Simulation summary

[LDA] Ga2ZrHf(110) [I41md], 5.4 Å thick layer (remark: doubtful: it includes the strain energy of another functional's geometry): specific surface energy = 1.83 J/m2
[LDA] GaInCo4Y4 [C2]: average DOS within approximately ±0.4 eV of the Fermi level = 0.913 states/eV per atom, degree of spin polarisation around EF = -3.58 %, maximum local spin moment = 0.156 Bohr magnetons
[LDA] Ni2Se3 [R-3c], (0001) surface, 7.8 Å film: WF = 5.29 eV
[WC] ZrCuAl [P31m]: average DOS within approximately ±0.4 eV of the Fermi level = 0.537 states/eV per atom
[r2SCAN+D4] AuSb3Se3 [P21/m], bismuth incorporated on the antimony sublattice (next to 2 Au and 3 Se), sublattice concentration 1/12 (remark: doubtful: it includes the strain energy of another functional's geometry): ΔE_sub = -0.03 eV
[HSE12s] Pt2IrY3Mg3 [P31m], neutral magnesium vacancy defect, calculated in a cell of 27 atoms: average DOS within approximately ±0.4 eV of the Fermi level = 0.541 states/eV per atom
[GGA-PBEsol] Cs2BaSn2S4 [C2/m]: lowest optical phonon frequency at Γ (imaginary shown as negative) = 24.17 cm^-1
[HISS] AlGaTeSe [P3m1], neutral selenium vacancy defect (site 1 of 4), calculated in a cell of 48 atoms: theoretical widest band gap in the vicinity of the Fermi level = 1.087 eV, theoretical electronic gap between occupied and empty levels = 1.087 eV